Simulation summary

formula & symmetry & case & theory & remark & result \\
\hline
rhombohedral ordered Sn$_{0.2}$Si$_{0.8}$C & R3m, rhombohedral & - & HSE06+D3(BJ) & - & calculated smallest direct gap 3.584 eV \\
rhombohedral In$_{2}$CO & R$\bar{3}$m, rhombohedral & - & DFT-PBEsol & - & average DOS within approximately ±0.2 eV of the Fermi level 0.189 states/eV per atom; ⟨v$_{F}$⟩ 4.985 10⁵ m/s \\
monoclinic ordered Mg$_{0.75}$Zn$_{0.25}$O & C2/m, monoclinic & under biaxial strain of -3.6% in the (001) plane & DFT-HSE06 & - & calculated E$_{gap}$ 5.47 eV \\
CdZnSeTe & P3m1 & - & DFT-PBE & - & cell length a 4.362 Å; lattice parameter c 7.149 Å; density ρ 5.419 g cm⁻³; average distance from each atom to its closest neighbor 2.582 Å; minimum first-shell distance around Se 2.486 Å; longest center-to-vertex distance in the Se coordination polyhedron 2.681 Å \\
orthorhombic CaF$_{2}$ & Pnma, orthorhombic & uniaxial ε_[010] = -3%, ε$_{⊥}$ = 0 & DFT-r2SCAN & doubtful & harmonic mean of the directional hole effective masses 2.340 m0 \\
tetragonal ordered In$_{0.125}$Al$_{0.875}$N & P4/mmm, tetragonal & - & DFT-PBE & - & calculated smallest direct gap 3.664 eV \\
trigonal TiPtSSe$_{3}$ & P3m1, trigonal & - & PBE+D3(BJ) & - & volume 20.2 Å³ per atom \\
B3PAsSb & P3m1 & - & MS2 & - & calculated smallest direct gap 1.855 eV \\
rhombohedral Hf$_{3}$Ge$_{3}$N$_{8}$ & R3, rhombohedral & - & PET-OMat-S (machine-learned potential) & - & volume 13.6 Å³ per atom \\
tetragonal Ag$_{7}$MnAs$_{4}$ & P$\bar{4}$2m, tetragonal & at 1 GPa & DFT-PBEsol & - & net spin moment 0.25 Bohr magnetons per atom \\
orthorhombic PbTiSe$_{3}$ & Amm2, orthorhombic & at the lattice parameters of PbTiS$_{3}$ & DFT-PBE & doubtful & average DOS within approximately ±0.2 eV of the Fermi level 0.097 states/eV per atom \\
TiNiSi-type MnNiGe & - & uniaxial ε_[010] = +3.6%, ε$_{⊥}$ = 0 & optB88-vdW & - & average DOS within approximately ±0.4 eV of the Fermi level 0.569 states/eV per atom; spin polarisation in the vicinity of the Fermi level -33.18 %; largest atomic spin magnetic moment 3.053 μB \\
tetragonal Ti$_{3}$W$_{2}$Al$_{11}$ & P4mm, tetragonal & uniaxial [110] strain of -0.8% & PET-OMat-S (machine-learned potential) & - & strain energy 0.723 meV/atom; stress along the uniaxial loading direction (positive for tension) -1.876 GPa \\
trigonal InGa$_{3}$Al$_{2}$As$_{6}$ & P3m1, trigonal & under biaxial strain of -1% in the (11$\bar{2}$0) plane & r²SCAN+rVV10 & - & harmonic mean of the directional hole effective masses 0.229 m0 \\
rhombohedral Ga$_{2}$PBi & R3m, rhombohedral & uniaxial [0001] strain of -2% & DFT-PBE & - & average DOS within approximately ±0.2 eV of the Fermi level 0.151 states/eV per atom; ⟨v$_{F}$⟩ 4.114 10⁵ m/s; strain energy 2.898 meV/atom; stress along the uniaxial loading direction (positive for tension) -1.690 GPa \\
trigonal ordered In$_{0.5}$Ga$_{0.5}$N & P3m1, trigonal & - & PET-MAD-S 1.6 (machine-learned potential) & - & stiffness matrix element C44 62.88 GPa \\